Bi2O3 (010) (Pbcn, #60), 10.4 Å slab by r²SCAN -> electron affinity χ 2.23 eV
ZrRuAl (P31m, #157), Sn_Al center, 1 of 9 replaced by PET-OMAD-S (machine-learned potential) -> substitution energy 0.15 eV
CrMo3C2N2 (11-20) (P3m1, #156), 5.6 Å slab by r²SCAN -> vacuum work function 4.17 eV
Sc4OsCl4 (001) (C2/c, #15), 12.1 Å slab by GGA-PBEsol (remark: doubtful: the gap is so narrow that the bands may be crossed or inverted) -> theoretical E_g (direct) 0.035 eV
Ca2Pd6Ga (C2/m, #12) by HSE -> electronic DOS in a window of about ±0.4 eV centered on the Fermi energy 0.266 states/eV per atom
MnPd4Cu4, (110) film, about 11 Å thick (on the ordered crystal's own axes) by HSE -> theoretical E_g 0.00 eV
Mn5Si (P-62m, #189) by PET-OMat-S (machine-learned potential) -> K_0 140 GPa
Rb2CdSnTe4 (I-42m) by LDA -> theoretical largest E_g near the Fermi energy 0.765 eV, theoretical HOMO-LUMO energy gap ΔE_HL 0.765 eV
AgAlSSe (I212121) by RS-DDH -> theoretical largest E_g near the Fermi energy 2.856 eV, theoretical HOMO-LUMO energy gap ΔE_HL 2.856 eV
α′-Ga2S3 (Cc, #9), I_S center (site 2 of 3), 1 of 18 replaced by LDA (remark: doubtful: it includes the strain energy of another functional's geometry) -> substitution energy 1.53 eV
ordered Si0.625Ge0.375O2 (P1, #1) by r²SCAN -> density 3.509 g/cc, average distance from each atom to its closest neighbor 1.632 Å, a-axis length 7.237 Å, b-axis length 7.259 Å, c-axis lattice parameter 7.280 Å, mean nearest-neighbour (NN) distance of silicon for a coordination number of 4 1.618 Å
Ta5Mo2 (001) (I4/mmm, #139), 11.4 Å slab by r²SCAN -> vacuum work function 4.11 eV
NbTi3O8 (C2/m, #12), O_i^{0} center, 36-atom host supercell, chemical potentials taken from the elemental phases by HSE (remark: doubtful: it includes the strain energy of another functional's geometry) -> energy of formation -1.29 eV
CuGeAsTe (R3m, #160) by MS0 -> electronic DOS in a window of about ±0.4 eV centered on the Fermi energy 0.278 states/eV per atom
Cu3SbSe4 (I-42m, #121), Rh_Sb center, 1 of 4 replaced by r²SCAN -> a-axis length 5.610 Å, c-axis lattice parameter 11.20 Å, mean dopant–neighbour distance over the 4 closest atoms 2.386 Å, change in cell volume per atom -2.650 %
Zr6O3N (R3, #146) by r²SCAN -> electronic DOS in a window of about ±0.4 eV centered on the Fermi energy 0.377 states/eV per atom, ΔE_mix vs. R-3c Zr3O2 and R-3c Zr3N2 -11.61 meV atom⁻¹
La5Pb3Sb (P63/mcm, #193), Vac_Pb^{0} center, 36-atom host supercell by HSE -> electronic DOS in a window of about ±0.4 eV centered on the Fermi energy 0.637 states/eV per atom
LiS (Fmmm) by BLYP -> hole conductivity effective mass (directional harmonic mean) 0.814 m_0
ZrCuSi2 (P4/nmm, #129), Vac_Zr^{0} center, 32-atom host supercell, chemical potentials taken from the elemental phases by SevenNet-l3i5 (machine-learned potential) -> energy of formation 4.01 eV
Ag5Cu, (010) film, about 8 Å thick ({11-20} on the underlying hexagonal axes), with Au for the outermost Ag by r²SCAN -> electronic DOS in a window of about ±0.2 eV centered on the Fermi energy 0.273 states/eV per atom
Ti7C2N5 (R-3m) by GGA-PBEsol -> K_0 291 GPa
IrPt3 (P4/nmm), (100) surface, 6.9 Å film by HSE -> vacuum work function 4.99 eV
TiMoSi (P31m, #157), Hf_Ti center, 1 of 9 replaced by LDA (remark: doubtful: it includes the strain energy of another functional's geometry) -> substitution energy -0.05 eV
Y3O (R-3c, #167), F_O center, 1 of 8 replaced by LDA -> electronic DOS in a window of about ±0.4 eV centered on the Fermi energy 1.107 states/eV per atom
VPt5Ni6 (Immm), (001) surface, 16.9 Å film by HSE -> theoretical E_g 0.00 eV
Ba2CuGe2O7 (100) (P-421m, #113), 8.5 Å slab by HSE -> average distance from each atom to its closest neighbor 1.853 Å, film thickness measured between the outermost atomic centers 6.999 Å, shortest interatomic contact 1.662 Å
ZrMo3S6Te2 (P3m1, #156), Mo_Te^{0} center (site 1 of 2), 36-atom host supercell, chemical potentials taken from the elemental phases by MS-PBEl (remark: doubtful: it includes the strain energy of another functional's geometry) -> energy of formation 3.99 eV
Cs2NiBrCl5 (I4mm, #107), Te_Br center, 1 of 4 replaced by GAM (remark: doubtful: it includes the strain energy of another functional's geometry) -> substitution energy -3.10 eV
Fe8Si (101) (I4/mmm, #139), 6.2 Å slab by HSE -> theoretical E_g 0.00 eV
Sr3CaHf4O12 (Pm) by AK13 -> theoretical largest E_g near the Fermi energy 5.054 eV, theoretical HOMO-LUMO energy gap ΔE_HL 5.054 eV
PtZn7 (Fm-3m), neutral C interstitial, 32-atom cell by HSE -> electronic DOS in a window of about ±0.4 eV centered on the Fermi energy 0.233 states/eV per atom
Ca3VN3 (001) (Cmcm, #63), 7.5 Å slab by HSE -> theoretical E_g 0.62 eV